Simulation summary

Q: What does PBEsol on r²SCAN+rVV10 geometries give for the 180° domain wall on (10-10) in wurtzite Al0.667Lu0.333N (the zigzag inversion boundary IDB*, one random arrangement of 216 sites) (remark: not checked against measurements)?
A: The wall energy is 151 mJ/m² and the mean barrier for the wall to move one step, held flat is 337 mJ/m².

Task: estimate the r²SCAN on r²SCAN+rVV10 geometries result for an O atom (in HO4Ru; bonded to Ru, and to 3 Ru of the surface) of reacted RuO4 (turned into HO4Ru (with H from the slab, on Ru)) on Ru(0001), with a full layer of H in fcc hollows (coverage 0.99 per nm²) (remark: other products may be lower).
Answer: Bader charge of O (ground state) -0.91 e, Bader charge of O (with the core hole, counting its charge) -0.66 e and adsorbate's gain of Bader electrons with the core hole (which overstates the charge transfer) 0.79

Q: What does transition-state theory on HSE06-D3(BJ)//r²SCAN+rVV10 give for the reaction O-H* + MoO2Cl2 → O-MoO2Cl* + HCl at a full inhibitor layer of 1-octanethiol (bound by OctSH + OH* → C8H17S* + H2O; 4.5 per nm²), less one molecule per cell, on amorphous Al2O3 surface with an OH density of 7.2 nm⁻² (at a gas pressure of 10 Pa, in a 1.11 nm² simulation cell) (remark: not checked against measurements; one patch of a glass that a learned potential made; the slab has a lower form; with estimated vibrations)?
A: The log10 of the rate constant of the reaction from the adsorbed state in s⁻¹ (400 °C) is 4.7.

Q: What does rev-vdW-DF2 on r²SCAN+rVV10 geometries give for the reaction Y-O + HF → Y-F + H-O of one molecule with one Y-O bond in amorphous phase of Y2Si2O7 (for one 2.19 Å bond chosen as representative, with 7 O around the Y under attack and 1 Si plus 2 Y around the leaving O, at 97° and 123° to the bond) (remark: the same calculation in r2SCAN+rVV10 missed its lab check on reaction energies; a learned potential made the glass; other bonds change too; the search is unsure in glasses with a metal; the molecule falls apart with no barrier; the attacked bond doesn't fully break)?
A: The reaction energy (from the free gas and the empty glass, negative if favourable) is -0.45 eV.

Q: What does PBEsol give for AlN (wurtzite), La content 16.7% of cation sites ((0001) epitaxial film, -1% biaxial strain, alloy modeled by one Al40La8N48 SQS, polarization reversal of 48 formula units along the lowest path found without constraints) (remark: not checked against measurements)?
A: The switching barrier is 48.3 meV per formula unit.

Q: What does LAK give for LaRuGe3 [I4mm] (r2SCAN-relaxed structure)?
A: The product ρλ of resistivity and mean free path (constant mean free path, along a) is 23.5 ×10⁻¹⁶ Ω m², the product ρλ of resistivity and mean free path (constant mean free path, along c) is 12.7 ×10⁻¹⁶ Ω m² and the product ρλ of resistivity and mean free path (constant mean free path, from the conductivity's mean over directions) is 18.3 ×10⁻¹⁶ Ω m².

Task: estimate the HSE06 on r²SCAN geometries result for a Ga atom (bonded to 5 O at 1.83 to 2.15 Å) in low-density a-InGaZnO4 model with ρ = 4.75 g·cm⁻³ (sample 7, generated by quenching, no defect introduced) (remark: such values missed their lab check; a learned potential made the glass).
Answer: quadrupole coupling C_Q of ⁷¹Ga 11.0 MHz

Q: What does HSE06 on r²SCAN geometries give for an In atom (bonded to 6 O at 2.06 to 2.54 Å) in a-InGaZnO (In:Ga:Zn = 4:1:1) (sample 1, generated by quenching, no defect introduced) (remark: such values missed their lab check, which had only other elements; a learned potential made the glass)?
A: The quadrupole coupling C_Q of ¹¹⁵In is -215 MHz.

Task: estimate the harmonic transition-state theory on RPBE//rev-vdW-DF2 result for SiHCl(a) → SiCl(a) + H(a) on the (110) face of CsCl-prototype RuSi terminated by both Ru and Si.
Answer: log10 of the forward rate constant in s⁻¹ (200 °C) 10.0, log10 of the forward rate constant in s⁻¹ (300 °C) 10.6, log10 of the forward rate constant in s⁻¹ (400 °C) 11.0 and log10 of the backward rate constant in s⁻¹ (300 °C, per site at unit coverages) 10.2

Task: estimate the HISS result for Cu on Hf's site in monoclinic HfO2 [P21/c] (net spin 1 μB at charge 0 and 2 μB at charge -1, in a metastable form at charge -1) (remark: the same atoms are lower as another defect; the host also self-traps holes; such barriers missed their lab check, and real ones can be far lower).
Answer: classical capture barrier from the configuration-coordinate curves (hole capture at charge -1) 0.02 eV and Marcus capture barrier (hole capture at charge -1) 0.01 eV

Q: What does rev-vdW-DF2 give for the band of the rock of SiH2 bonded to two Si (the higher in wavenumber of 2 such; one mode per cell) at the reacting site before the step H* + H* → H2(g) (with one atom from each of two neighbouring top atoms that aren't dimerised (SiH-H and SiH-H); each site atom also has an outer H) on H-passivated Si(001)-2×1 (2.4 nm² surface cell) (remark: not checked against measurements; less sure, as it couples to atoms that were held)?
A: The infrared intensity (per cell, field normal to the surface) is 0.1 km/mol.

Task: estimate the rev-vdW-DF2//r²SCAN+rVV10 result for the reaction AsH3(g) → AsH2* + H* (dissociative adsorption) at the two atoms of one dimer (bare Si and bare Si) on clean Si(001)-2x1, one As in the nearest non-bonded like site of the top layer (2.36 nm² supercell) (remark: not checked against measurements).
Answer: reaction energy (from the separated reactants to the product) -2.33 eV

Q: What does harmonic transition-state theory on r²SCAN+rVV10//rev-vdW-DF2 give for the reaction MoCpN(CO)* → MoN(CO)* + (Cp)* on Mo(110) (remark: the same calculation in rev-vdW-DF2 missed its lab check on barriers; only an estimate, as no saddle converged)?
A: The log10 of the forward rate constant in s⁻¹ (200 °C) is -2.5, the log10 of the forward rate constant in s⁻¹ (300 °C) is 0.1, the log10 of the forward rate constant in s⁻¹ (400 °C) is 1.9 and the log10 of the backward rate constant in s⁻¹ (300 °C, per site at unit coverages) is 3.2.

Task: estimate the RPBE result for Pt (platinum) [Fm-3m] (sheared along [100] on (001), cell otherwise free to relax) (remark: not checked against measurements; sensitive to the electronic smearing).
Answer: engineering shear strain at the peak stress 5.2 %

Task: estimate the HSEsol result for the Mg vacancy adjacent to a F substitutional on O (V_Mg–F_O) in rock-salt magnesium oxide (lowest formation energy configuration for each q) (remark: the supercell may bias an open shell's anisotropy; not checked against measurements).
Answer: slope of the formation energy with tensile biaxial strain in the (001) plane (charge 0, minimum over orientations) -68 meV/%, slope of the formation energy with tensile biaxial strain in the (001) plane (charge 0, maximum over orientations) -2 meV/%, slope of the formation energy with tensile strain under uniaxial stress along [110] (charge 0, minimum over orientations) -31 meV/% and slope of the formation energy with tensile strain under uniaxial stress along [110] (charge 0, maximum over orientations) -1 meV/%

Task: estimate the r²SCAN-D4//PBE0-D3(BJ) result for the gas-phase reaction MoO2Br2 → MoO2Br + Br (remark: not checked against measurements).
Answer: reaction enthalpy at 298 K 367.2 kJ/mol

Task: estimate the r²SCAN-D4//ωB97X-D3(BJ) result for the gas-phase dissociative electron attachment e⁻ + MgH(NMe2) → MgH⁻ + NMe2 (remark: not checked against measurements).
Answer: thermochemical threshold energy at 0 K 1.91 eV

Q: What does PW6B95-D3(BJ)//ωB97X-D3(BJ) give for the gas-phase reaction HfI4 + Si(OH)3(Si(OH)3) → Hf(Si(OH)3)I3 + SiI(OH)3 (second reactant: a molecular model of an oxygen vacancy, which is an Si-Si bond; surface modeled: silica) (remark: not checked against measurements; the pair has a much lower bound form, so the molecule may stay on the site instead; the new group bends back onto the metal, which a surface may not allow)?
A: The reaction enthalpy at 298 K is 82.5 kJ/mol.

Q: What does r²SCAN on r²SCAN+rVV10 geometries give for a C atom (bonded to H and 2 C, and to Co of the surface) of intact adsorbed hexafluoroacetylacetone (enol) on bare CoSi2(111), ending in a Si-Co-Si trilayer (coverage 0.91 per nm²)?
A: The Bader charge of C (ground state) is -0.20 e, the Bader charge of C (with the core hole, counting its charge) is -1.21 e and the adsorbate's gain of Bader electrons with the core hole (which overstates the charge transfer) is 0.82.

Q: What does DD-PBE0 give for interstitial hydrogen in amorphous In2O3 (simulation cell of 180 atoms, sample ID 1, Fermi level at the conduction band bottom, energies vs. ½H2) (remark: a learned potential made the glass; not checked against measurements)?
A: The formation energy at the most stable site (charge +1) is -1.34 eV and the formation energy at the most stable site (charge -1, counting only the hydride at -1) is 1.08 eV.

Q: What does scalar-relativistic r²SCAN give for the isolated neutral Zn–Sn diatomic system (different orbitals for different spins, lowest state found) (remark: spin-contaminated, so the true ground state's may differ)?
A: The net number of unpaired spins (0.35 Å apart) is 0.00.

Task: estimate the r2SCAN result for a Mo substitutional on C (Mo_C) in 4H-silicon carbide (4H polytype, C(h) site, neutral, Mo relaxed off-site into an interstitial-vacancy-like configuration).
Answer: displacement of Mo from the lattice site 1.09 Å

Task: estimate the r²SCAN+rVV10 result for (benzene)(1,3-cyclohexadiene)ruthenium adsorbed on a full inhibitor layer of acetic acid (bound by AcOH → C2H3O2* + ½ H2; 5.6 per nm²), less one molecule per cell, on bare TiN(100) (1.78 nm² cell) (remark: its electronic state is in doubt).
Answer: shortest distance from the molecule's C to the surface's Ti 3.18 Å, height of the precursor's Ru above the undisturbed layer's top heavy atom 0.9 Å and net Bader charge of the adsorbed molecule 0.01 e

Q: What does RPBE give for the fcc Au(111) / hcp Ru(0001) junction (listed from the bottom up, matched at 13:16 surface cells, strained by up to 1.4%, each crystal's close-packed rows turned from the last one's by 14°) (remark: the same calculation in r2SCAN missed its lab check; an idealized interface)?
A: The work of adhesion (between the lower Au and the upper Ru) is 2.00 J/m².